Computed values

r2SCAN meta-GGA predicts that a freestanding sheet of Sn2HfS6 (under an in-plane biaxial strain of +4.8%) has a CBM depth below vacuum of 5.78 eV.

SCAN+rVV10 predicts that a sheet of Sn4Se3Te (+2.25% biaxial strain in its plane) has a CBM depth below vacuum of 3.46 eV.

LAK gives a sheet of AgF (-2% biaxial strain in its plane) a CBM depth below vacuum of 4.80 eV.

DFT (PBEsol) predicts that a freestanding sheet of Ga3In3Se4Te2 (remark: doubtful) has a CBM depth below vacuum of 4.15 eV.

SCAN gives a freestanding sheet of ordered W0.5Mo0.5O3 (under an in-plane biaxial strain of -1%) (remark: doubtful) a CBM depth below vacuum of 7.65 eV.

DFT-LDA predicts that a freestanding sheet of zirconium triselenide (under an in-plane biaxial strain of +1.2%) has a CBM depth below vacuum of 5.23 eV.

DFT-LDA predicts that a freestanding sheet of cadmium dibromide has a CBM depth below vacuum of 4.11 eV.

DFT (PBEsol) gives a freestanding sheet of indium(II) selenide (uniaxial strain of +1.6% parallel to the shortest primitive vector, no Poisson relaxation) a CBM depth below vacuum of 4.46 eV.

r2SCAN meta-GGA predicts that a freestanding sheet of ordered HfSe0.75Te1.25 has a CBM depth below vacuum of 4.74 eV.

DFT (PBEsol) predicts that a sheet of SnInBiTe4 (remark: doubtful) has a CBM depth below vacuum of 4.88 eV.

rSCAN predicts that a freestanding sheet of Ge3TeSeS4 (in the unit cell of Sn3TeSeS4) (remark: doubtful) has a CBM depth below vacuum of 5.86 eV.

PBEsol+D3(BJ) predicts that a freestanding sheet of PbSnSe2 (remark: doubtful) has a CBM depth below vacuum of 4.21 eV.